{"formula": "Dy2O3", "sg": "Ia-3", "case": "Si on O's site, with chemical potentials relative to the elements of 0 eV for Si and 0 eV for O", "xc": "r2SCAN with HSE06 band edges", "remark": "the guest's 4f shell is frozen; not checked against measurements", "defect formation energy ΔH_D,q (q = +3, E_F = E_V) [eV]": -1.50, "defect formation energy ΔH_D,q (q = +1, E_F = E_V) [eV]": 5.85, "defect formation energy ΔH_D,q (q = 0, E_F = E_V) [eV]": 9.22, "defect formation energy ΔH_D,q (q = -1, E_F = E_V) [eV]": 14.04, "defect formation energy ΔH_D,q (q = -2, E_F = E_V) [eV]": 18.83}
{"formula": "vacancy-compensated Al-doped Pca2₁ HfO₂, Al on 6.25% of cation sites and vacancies on 1.56% of O sites", "case": "(001) layer biaxially strained by -3%, one Hf₃₀Al₂O₆₃ quasirandom cell, no configurational averaging", "xc": "r2SCAN+rVV10", "remark": "not checked against measurements", "tr(ε^S)/3 (static, relative)": 21.0, "out-of-plane static dielectric constant at fixed strain": 24.9, "mean electronic dielectric constant": 4.67, "static dielectric constant for E ∥ a (long axis), clamped cell": 17.7, "static relative permittivity ε_r along the b axis at constant strain": 20.4, "clamped static relative permittivity along the polar axis c": 24.9}
{"formula": "ion-pair process e⁻ + AlH₂(PH₃) → [AlH₂]⁻ + [PH₃]⁺ + e⁻ (gas phase)", "xc": "CCSD(T)//ωB97X-D3(BJ)", "remark": "not checked against measurements", "thermodynamic threshold (T = 0 K) [eV]": 9.26}
{"formula": "wurtzite Al₀.₇₅Sc₀.₂₅N containing 8.33 at.% lanthanum relative to total cations", "case": "biaxially strained (+1%) (0001) film, single Al₃₂Sc₁₂La₄N₄₈ SQS, coherent polarization reversal through the layered hexagonal phase", "xc": "r2SCAN+rVV10", "remark": "this method missed its lab check; real films switch at far lower fields", "intrinsic coercive field for forward switching, from the steepest slope of the energy path [MV/cm]": 25.2, "ideal coercive field from the steepest point of the switching energy profile, backward [MV/cm]": 23.9}
{"formula": "gas-phase dissociative ionization e⁻ + Ta(NtBu)F → TaF⁺ + NtBu + 2 e⁻", "xc": "PBE0-D3(BJ)//ωB97X-D3(BJ)", "remark": "not checked against measurements", "thermodynamic threshold (T = 0 K) [eV]": 13.37}
{"formula": "gaseous NiCl(cod)", "case": "name: chloro(1,5-cyclooctadiene)nickel", "xc": "ωB97M-V//ωB97X-D3(BJ)", "remark": "not checked against measurements", "adiabatic electron affinity (rearranged anion) [eV]": 0.60}
{"formula": "AlAs (aluminum arsenide)", "case": "Hf at the Al position, charge state +1, free-carrier scattering neglected, defect concentration 1 × 10²⁰ cm⁻³", "xc": "PBEsol (partly with r2SCAN force constants) + T-matrix and Boltzmann transport", "remark": "the same calculation in r2SCAN missed its lab check on dopants that give free carriers; the defect's scattering is probably a little low", "average rate of phonon scattering by defects at 0.5 THz [ns⁻¹]": 0.15, "average rate of phonon scattering by defects at 1 THz [ns⁻¹]": 4.5, "average rate of phonon scattering by defects at 1.5 THz [ns⁻¹]": 180, "average rate of phonon scattering by defects at 2 THz [ns⁻¹]": 100, "average rate of phonon scattering by defects at 3 THz [ns⁻¹]": 67, "average rate of phonon scattering by defects at 4 THz [ns⁻¹]": 52}
{"formula": "two-atom system of uncharged Ca and In in free space", "case": "lowest-energy electronic solution found, head-on encounter, energy as E_CM", "xc": "scalar-relativistic CCSD(T)", "remark": "not checked against measurements", "turning-point distance for a collision energy of 1000 eV [Å]": 0.600, "turning-point distance for a collision energy of 3000 eV [Å]": 0.4084}
{"formula": "gas-phase dissociative electron attachment e⁻ + GeMe2Br2 → GeMe2Br⁻ + Br", "xc": "CCSD(T)//ωB97X-D3(BJ)", "remark": "not checked against measurements", "thermodynamic threshold (T = 0 K) [eV]": 1.47}
{"formula": "pristine Mo(110)", "case": "reaction [C2H5O]* + Mo(cht)(CO)3 → [C2H5O]Mo(cht)(CO)2* + CO (Mo(cht)(CO)3 = tricarbonyl(cycloheptatriene)molybdenum) at a full inhibitor layer of ethanol (bound by EtOH → C2H5O* + ½ H2; 5.9 per nm²), 10 Pa gas pressure, 1.54 nm² cell", "xc": "transition-state theory on optB88-vdW//r2SCAN+rVV10", "remark": "not checked against measurements; a spectator ligand has slipped on or left its metal; from a constrained structure, not a true saddle; the constraint may raise the top; with estimated vibrations", "log10 of the site-normalised net rate (s⁻¹) at 150 °C, parallel reactions not considered": -27.7, "log10 of the site-normalised net rate (s⁻¹) at 250 °C, parallel reactions not considered": -23.2, "log10 of the site-normalised net rate (s⁻¹) at 350 °C, parallel reactions not considered": -20.2}
{"formula": "gas-phase reaction Hf(CH3O)(MeCp)2(CH3) + SiH(NH2)3 → HfH(CH3O)(MeCp)2 + Si(CH3)(NH2)3", "case": "second reactant: a molecular model of a hydride on nitride; surface modeled: silicon nitride", "xc": "ωB97M-V//ωB97X-D3(BJ)", "remark": "not checked against measurements", "reaction enthalpy ΔH_r (298 K) [kJ mol⁻¹]": -25.8, "reaction free energy ΔG at 100 °C and 1 bar [kJ mol⁻¹]": -28.4, "reaction free energy ΔG at 200 °C and 1 bar [kJ mol⁻¹]": -29.0, "reaction free energy ΔG at 300 °C and 1 bar [kJ mol⁻¹]": -29.6, "reaction free energy ΔG at 400 °C and 1 bar [kJ mol⁻¹]": -30.2}
{"formula": "SiMe2(NMe2)2 adsorbed on dried amorphous SiO2, with strained, exposed Si and 1.4 free OH per nm²", "case": "associative (non-dissociative) adsorption at 0.69 nm⁻²", "xc": "HSE06-D3//r2SCAN+rVV10", "remark": "the same calculation in r2SCAN+rVV10 missed its lab check; one small patch, and a learned potential made the glass; the surface is metastable, as it has a lower form", "adsorption energy (negative if bound) [eV]": -1.87}
{"formula": "ZrF₄ in amorphous form", "case": "reaction Zr(CH3)2* + 2 F* → Zr vacancy + ZrF2(CH3)2(g) at a top Zr atom (originally bonded to 6 F), cell area 1.39 nm²", "xc": "r2SCAN+rVV10", "remark": "not checked against measurements; one site of one small amorphous model", "desorption energy of the etching product [eV]": 2.85}
{"formula": "SiCl(CH₃)₃ adsorbate on Co(0001)", "xc": "r2SCAN+rVV10//rev-vdW-DF2", "remark": "the same calculation in rev-vdW-DF2 missed its lab check on binding energies", "adsorption Gibbs free energy ΔG_ads(T, p) at T = 200 °C and p = 10 Pa, harmonic approximation [eV]": 0.52, "adsorption Gibbs free energy ΔG_ads(T, p) at T = 300 °C and p = 10 Pa, harmonic approximation [eV]": 0.76, "adsorption Gibbs free energy ΔG_ads(T, p) at T = 400 °C and p = 10 Pa, harmonic approximation [eV]": 0.99}
{"formula": "a-InGaZnO (In:Ga:Zn = 1:1:4)", "case": "O atom (bonded to 2 In, 1 Ga and 1 Zn; 3.06 Å from the defect) at interstitial H (charge -1; as H on metal; nearest metals Zn at 1.6 Å, Zn at 1.8 Å, In at 2.9 Å, Zn at 3.0 Å and In at 3.3 Å)", "xc": "HSE06 on r2SCAN geometries", "remark": "such values missed their lab check; a learned potential made the glass; usually not the lowest form at this charge", "¹⁷O quadrupolar coupling constant C_Q [MHz]": -2.76}
{"formula": "Mg-Nb co-doped wurtzite GaN with 4.17% Mg and 2.08% Nb on the cation sites", "case": "zero external stress, random alloy modelled by one Ga₄₅Mg₂NbN₄₈ SQS", "xc": "DFT-LDA", "remark": "not checked against measurements", "electromechanical coupling coefficient k_t² [%]": 2.1}
{"formula": "gas-phase DI channel e⁻ + MoF₄Cl → 2e⁻ + MoF₄⁺ + Cl", "xc": "ωB97M-V//ωB97X-D3(BJ)", "remark": "not checked against measurements", "thermodynamic threshold (T = 0 K) [eV]": 12.12}
{"formula": "Ru(0001) with 1.0 Cl/nm² on the terrace", "case": "etch step *RuO + *Cl → RuOCl(g) (the Ru is an adatom, and takes Cl from the terrace), cell area 1.01 nm²", "xc": "RPBE//r2SCAN+rVV10", "remark": "not checked against measurements; a structure isn't fully relaxed; the open-shell product is less sure", "energy change of reaction through to fully separated products [eV]": 3.88, "desorption energy of the gaseous reaction product [eV]": 3.96, "product desorption energy, starting from its lowest-energy adsorption mode found [eV]": 4.12}
{"formula": "elementary step CHC(CF₃)O* + * → CHC(CF₂)O* + F* on Cu(111)", "xc": "RPBE//rev-vdW-DF2", "forward barrier E_a,fwd, referenced to the adsorbed reactant [eV]": 1.38}
{"formula": "amorphous InGaZnO4 (cooled at 3 K/ps)", "case": "Ga atom (neighbours O at 1.81, 1.84 and 1.92 Å; H at 1.64 Å; nearest metal Zn at 3.05 Å; 1.64 Å from the defect) at an O vacancy holding two H (charge 0; as two H on metals; the missing O was bonded to 1 In, 1 Ga and 2 Zn; nearest metals Ga at 1.9 Å, Zn at 2.2 Å, In at 2.4 Å, Zn at 2.5 Å and Ga at 3.5 Å)", "xc": "r2SCAN ΔSCF", "remark": "not checked against measurements; a learned potential made the glass", "ΔBE(Ga 2p) relative to the Ga mean in the defect-free film [eV]": -0.04}
{"formula": "gas-phase reaction LaCl3(PMe3) → LaCl3 + PMe3", "xc": "PBE0-D3(BJ)", "remark": "not checked against measurements", "bond-breaking enthalpy at 298 K [kJ mol⁻¹]": 123.0, "reaction entropy at a temperature of 298 K and a pressure of 1 bar [J/(mol K)]": 162}
{"formula": "two-atom system of uncharged Ne and Tc in free space", "case": "lowest electronic state found, classical scattering, repulsive part of the potential, Ne projectile on a stationary Tc target, lab-frame energy", "xc": "scalar-relativistic r2SCAN", "remark": "not checked against measurements", "S_n(E = 121 eV) [eV Å²]": 107, "S_n(E = 362 eV) [eV Å²]": 182, "S_n(E = 1206 eV) [eV Å²]": 310, "S_n(E = 3618 eV) [eV Å²]": 434}
{"formula": "ScOsGe", "sg": "P-62m, hexagonal", "case": "geometry optimized at the r²SCAN level", "xc": "LAK + Boltzmann transport with a constant mean free path", "remark": "not checked against measurements", "transverse orbital magnetoresistance Δρ/ρ at Bλ = 100 T nm (averaged over three axes) [%]": 0.80, "transverse orbital magnetoresistance Δρ/ρ at Bλ = 1000 T nm (averaged over three axes) [%]": 44, "longitudinal orbital MR (three-axis average, field × mean free path = 100 T nm) [%]": 0.53, "longitudinal orbital MR (three-axis average, field × mean free path = 1000 T nm) [%]": 25}
{"formula": "reaction Rh(C2H4)2(acac)* + H* → Rh(C2H4)2* + Hacac* on Rh(211)", "case": "Hacac: acetylacetone (enol), acac: acetylacetonate", "xc": "harmonic transition-state theory on RPBE//rev-vdW-DF2", "remark": "a pose with a barely broken bond is lower; only an estimate, as no saddle converged", "log10 of the reverse rate constant in s⁻¹ at 300 °C, per site at unit coverages": -9.1}
{"formula": "clean (100) surface of TiN", "case": "reaction HfCl4 → HfCl3* + Cl* at a full inhibitor layer of pyridine (bound by pyridine → C5H4N* + ½ H2; 4.5 per nm²), supercell area of 1.78 nm²", "xc": "r2SCAN+rVV10", "remark": "not checked against measurements; other bonds change too; the inhibitors move aside, over an unknown barrier; the top may be a constrained point on the way into the layer", "saddle-point energy relative to the isolated reactants [eV]": 1.04, "shift of the transition-state energy by the inhibitor, inhibited less uninhibited surface, each at its best site [eV]": 3.09}
{"formula": "MoO₂(NH₂)Br* → MoO₂(HBr)(NH)* on the Mo/N-terminated β-Mo₂N(001) surface", "xc": "r2SCAN+rVV10//rev-vdW-DF2", "remark": "the same calculation in rev-vdW-DF2 missed its lab check; the program warned about an electronic state; only an estimate, as no saddle converged; the top lies below the separated reactants or products", "forward barrier E_a,fwd, referenced to the adsorbed reactant [eV]": 2.88}
{"formula": "gas-phase reaction SiMe3(OMe) + H2O → SiMe3(OH) + MeOH", "xc": "ωB97M-V//PBE0-D3(BJ)", "remark": "not checked against measurements", "ΔrH(298 K) [kJ mol⁻¹]": 4.5, "reaction free energy at 298 K and 1 bar [kJ mol⁻¹]": 0.0, "reaction free energy at 500 K and 1 bar [kJ mol⁻¹]": -4, "reaction free energy at 700 K and 1 bar [kJ mol⁻¹]": -9}
{"formula": "two-atom system of uncharged Ne and K in free space", "case": "pair energy minus the sum of the isolated-atom energies, lowest state found", "xc": "scalar-relativistic LDA", "remark": "not checked against measurements", "E_int at R = 0.4 Å [eV]": 905.2, "E_int at R = 0.45 Å [eV]": 684.3, "E_int at R = 0.5 Å [eV]": 511.5, "E_int at R = 0.6 Å [eV]": 284.7, "E_int at R = 0.7 Å [eV]": 166.1, "E_int at R = 0.8 Å [eV]": 102.9}
{"formula": "bixbyite indium oxide", "case": "H interstitial neighboring Al at the In position, charge +1, on the In site with 6 O at 2.18 Å, atom: In with 6 O at 2.10 to 2.62 Å, 3.4 Å from the defect", "xc": "r2SCAN meta-GGA", "In Bader charge q (ground state) [e]": 1.91, "Bader charge difference Δq of In (defective minus pristine crystal) [e]": -0.02}
{"formula": "Sn-doped t-HfO₂ (P42/nmc, 3.12% Sn on cation sites)", "case": "zero external stress, random alloy modelled by one Hf₃₁SnO₆₄ SQS", "xc": "HSE06 hybrid DFT", "remark": "the same calculation in r2SCAN+rVV10 missed its lab check; functionals disagree widely", "tr(ε^S)/3 (static, relative)": 113.3, "lowest principal low-frequency permittivity at constant strain, electronic plus ionic": 17.1, "median principal value of the static relative permittivity tensor, constant strain": 122.8, "largest eigenvalue of the static dielectric tensor at fixed strain": 200.1}
{"formula": "two-atom system of uncharged Cl and La in free space", "case": "lowest-energy electronic solution found, head-on encounter, energy as E_CM", "xc": "scalar-relativistic ωB97M-V", "remark": "not checked against measurements", "turning-point distance for a collision energy of 1 eV [Å]": 1.849, "turning-point distance for a collision energy of 3 eV [Å]": 1.787, "turning-point distance for a collision energy of 10 eV [Å]": 1.641, "turning-point distance for a collision energy of 30 eV [Å]": 1.426, "turning-point distance for a collision energy of 100 eV [Å]": 1.135, "turning-point distance for a collision energy of 300 eV [Å]": 0.851}
{"formula": "five-coordinate site of α-AlF₃(01-12)", "case": "reaction Al* + 3 F* + 3 HCl(g) → Al vacancy + AlCl3(g) + 3 HF(g) at a top Al atom (originally bonded to 5 F), cell area 1.92 nm²", "xc": "rev-vdW-DF2//r2SCAN+rVV10", "remark": "r2SCAN+rVV10 missed its lab check on which materials etch", "energy change of the overall reaction per etched atom [eV]": 5.48}